Simulation summary

CaMnOS (No. 36) was studied in GGA-PBEsol (remark: not the ground state), where its harmonic mean of the directional hole effective masses equals 3.159 m_0, its VRH shear modulus G equals 30.58 GPa, its VRH-averaged elastic modulus E equals 80.62 GPa, its largest atomic spin magnetic moment equals 3.872 μB, its Poisson's ratio (Voigt–Reuss–Hill average) equals 0.318 and its longitudinal wave speed cL in a polycrystal equals 5.860 km/s.

Al2Ga2MgO8Zn (No. 44) was studied in GGA-PBEsol (remark: doubtful), where its harmonic mean of the directional hole effective masses equals 1.971 m_0.

Cl3K2Tl (No. 71) was studied in r2SCAN+D3(BJ)-ATM (remark: doubtful), where its harmonic mean of the directional hole effective masses equals 0.978 m_0.

Within GGA-PBEsol, Cd3MgS2Te2 (No. 8) (remark: doubtful) is found to have a harmonic mean of the directional hole effective masses of 0.244 m_0.

Br6Cs2KMo (No. 225) was studied in revTPSS, where its harmonic mean of the directional hole effective masses equals 2.928 m_0 and its largest atomic spin magnetic moment equals 2.433 μB.

Cd4STe4Zn (No. 44) was studied in r²SCAN, where its harmonic mean of the directional hole effective masses equals 0.249 m_0.

Br2ClInSr (No. 11) was studied in HSE12+SOC (remark: doubtful), where its harmonic mean of the directional hole effective masses equals 4.535 m_0.

Within LDA, a nanosheet of orange HgI2 (No. 141) (2-layer) is found to have a harmonic mean of the directional hole effective masses of 0.897 m_0.

Mg2Zn3Se5 (I-4m2) was studied in GGA-PBEsol, where its harmonic mean of the directional hole effective masses equals 0.326 m_0, its VRH shear modulus G equals 21.35 GPa, its VRH-averaged elastic modulus E equals 56.96 GPa, its single-crystal elastic constant C11 equals 93.83 GPa and its single-crystal elastic constant C12 equals 28.71 GPa.

Within LDA, AuBr2ClK4 (No. 10) (remark: doubtful) is found to have a harmonic mean of the directional hole effective masses of 1.647 m_0.

Within MGGAC, F6PbSr2 (No. 71) is found to have a harmonic mean of the directional hole effective masses of 3.061 m_0.

Within HSEsol, HfS4Se4Ti2Zr (No. 12) is found to have a harmonic mean of the directional hole effective masses of 0.228 m_0.

Within GGA-PBEsol, S7SeY4 (No. 1) is found to have a harmonic mean of the directional hole effective masses of 0.778 m_0, a VRH shear modulus G of 28.52 GPa, a VRH-averaged elastic modulus E of 75.96 GPa, a maximum phonon frequency at Γ (simulation cell) of 492.1 cm^-1, a ΔE_mix vs. C2/m YS2 and C2/m YSe2 of 11.61 meV atom⁻¹ and a Poisson's ratio (Voigt–Reuss–Hill average) of 0.332.

gamma-BrH4N (No. 129) was studied in rev-vdW-DF2 (remark: doubtful), where its harmonic mean of the directional hole effective masses equals 1.192 m_0.

Within HSE06, CuInSTe (No. 1) is found to have a harmonic mean of the directional hole effective masses of 0.278 m_0.

Mg12S10SeTe (No. 5) was studied in LDA (remark: doubtful), where its harmonic mean of the directional hole effective masses equals 0.770 m_0.